Computed values

| Crystal | Symmetry | System | Theory | Remark | Result | experimental value |
|---|---|---|---|---|---|---|
| ScTe | P6_3/mmc | +1.5% axial strain in the [11-20] direction | DFT (PBEsol) | - | mean density of states in a window of roughly ±0.2 eV centred on EF 0.519 states/eV per atom; energy difference ΔE with respect to the unstrained lattice 0.934 meV per atom; applied uniaxial stress (σ > 0 for tension) 0.847 GPa | - |
| MnRh | Pm-3m | (001) plane strained biaxially by +2%, remaining dimensions unchanged | revPBE | - | mean density of states in a window of roughly ±0.2 eV centred on EF 0.908 states/eV per atom; spin polarization ratio near the Fermi energy 77.03 %; maximum site-projected spin moment 3.517 Bohr magnetons; energy difference ΔE with respect to the unstrained lattice 12.42 meV per atom; direction-averaged in-plane stress σip (positive for tension) 6.796 GPa | unstrained MnRh (tetragonal CuAu (L1_0) type, P4/mmm): ordered moment 2.3 μB (for Mn, 77 K, neutron diffraction) |
| V2HfTa2C5 | Immm | - | DFT (PBEsol) | doubtful: the k-mesh, or the interpolation on it, may be too coarse | mean density of states in a window of roughly ±0.2 eV centred on EF 0.370 states/eV per atom | - |
| BaMnS3 | P6_3/mmc | ferromagnetic configuration | DFT (PBEsol) | doubtful | mean density of states in a window of roughly ±0.2 eV centred on EF 0.176 states/eV per atom; spin polarization ratio near the Fermi energy -28.25 % | - |
| W3Mo4 | R3m | - | DFT (r2SCAN) | - | mean density of states in a window of roughly ±0.2 eV centred on EF 0.495 states/eV per atom | - |
| Sr2BiNbO6 | P4/mmm | - | r2SCAN+rVV10 | - | mean density of states in a window of roughly ±0.2 eV centred on EF 0.124 states/eV per atom | - |
| MoVS4 | P-6m2 | +1.5% (0001) biaxial strain | rev-vdW-DF2 | - | mean density of states in a window of roughly ±0.2 eV centred on EF 0.323 states/eV per atom; spin polarization ratio near the Fermi energy -44.11 %; maximum site-projected spin moment 0.714 Bohr magnetons | - |
| Fe2CoPd5 | P4/mmm | - | DFT (PBE) | doubtful: the average over energy may be far from the value at the Fermi level itself, and can even change the other way | mean density of states in a window of roughly ±0.2 eV centred on EF 0.668 states/eV per atom; spin polarization ratio near the Fermi energy -52.29 % | - |
| RuCS | Pmn21 | -3.6% biaxial strain in the (100) plane | DFT (PBE) | - | mean density of states in a window of roughly ±0.2 eV centred on EF 0.312 states/eV per atom; energy difference ΔE with respect to the unstrained lattice 53.34 meV per atom; direction-averaged in-plane stress σip (positive for tension) -20.26 GPa | - |
| rutile VO2 | - | - | DFT (PBE) | - | mean density of states in a window of roughly ±0.2 eV centred on EF 0.516 states/eV per atom; spin polarization ratio near the Fermi energy 96.49 %; maximum site-projected spin moment 0.839 Bohr magnetons | - |
| InGaSe2Te | R3m | P = 3 GPa | DFT (LDA) | - | mean density of states in a window of roughly ±0.2 eV centred on EF 0.268 states/eV per atom | - |
| LuBiTi2O6 | P4/mmm | - | DFT (PBE) | - | mean density of states in a window of roughly ±0.2 eV centred on EF 0.587 states/eV per atom | - |
| GaSi2 | P-3m1 | lattice fixed to that of GaAl2 | DFT (LDA) | - | mean density of states in a window of roughly ±0.2 eV centred on EF 0.425 states/eV per atom | - |
| CdCoO2 | R-3m | +1.2% (0001) biaxial strain | DFT (PBEsol) | doubtful: the average over energy may be far from the value at the Fermi level itself, and can even change the other way | mean density of states in a window of roughly ±0.2 eV centred on EF 1.023 states/eV per atom | - |
| TaNbC | P3m1 | +2% [1-100] uniaxial strain, lateral dimensions fixed | DFT (PBEsol) | - | mean density of states in a window of roughly ±0.2 eV centred on EF 0.312 states/eV per atom; ⟨vF⟩ 3.124 10⁵ m/s; energy difference ΔE with respect to the unstrained lattice 7.258 meV per atom; applied uniaxial stress (σ > 0 for tension) 8.794 GPa | - |
| Cu3Ga | Pm-3m | - | DFT (PBEsol) | - | mean density of states in a window of roughly ±0.2 eV centred on EF 0.289 states/eV per atom; ⟨vF⟩ 10.93 10⁵ m/s | - |
| TaWS4 | - | freestanding sheet, in-plane strain: +3%, biaxial | DFT (PBE) | - | mean density of states in a window of roughly ±0.2 eV centred on EF 0.376 states/eV per atom; energy difference ΔE with respect to the unstrained lattice 26.65 meV per atom; avg. in-plane σ2D (tension > 0) 4.406 N/m | - |
| 1T-TiTe2 | P-3m1 | - | DFT (LDA) | - | mean density of states in a window of roughly ±0.2 eV centred on EF 0.467 states/eV per atom; ⟨vF⟩ 4.661 10⁵ m/s | - |
| LaCo2Ge2 | I4/mmm | - | DFT (PBEsol) | - | mean density of states in a window of roughly ±0.2 eV centred on EF 0.877 states/eV per atom; direction-averaged Drude plasma frequency 3.833 eV; bare in-plane plasma frequency ωp,ab 3.060 eV; c-axis Drude plasma frequency 5.034 eV; directionally averaged resistivity–mean free path product 13.47 10⁻¹⁶ Ω m²; in-plane ρλ product 18.32 10⁻¹⁶ Ω m² | - |
| TiSi | Cmmm | +0.8% uniaxial strain along [001] | DFT (LDA) | - | mean density of states in a window of roughly ±0.2 eV centred on EF 0.541 states/eV per atom; energy difference ΔE with respect to the unstrained lattice 0.482 meV per atom; applied uniaxial stress (σ > 0 for tension) 1.453 GPa | - |
| C15 ZrNi2 | - | - | DFT (PBEsol) | - | mean density of states in a window of roughly ±0.2 eV centred on EF 1.010 states/eV per atom | - |
| AlBCTe | P3m1 | - | DFT (LDA) | - | mean density of states in a window of roughly ±0.2 eV centred on EF 0.257 states/eV per atom; ⟨vF⟩ 10.31 10⁵ m/s | - |
| L12 PdCu3 | Pm-3m | +2% (111) biaxial strain | LDA (VWN) | - | mean density of states in a window of roughly ±0.2 eV centred on EF 0.363 states/eV per atom; ⟨vF⟩ 6.524 10⁵ m/s | - |
| SnGe5 | P3m1 | P = 6 GPa | TPSS | - | mean density of states in a window of roughly ±0.2 eV centred on EF 0.037 states/eV per atom | - |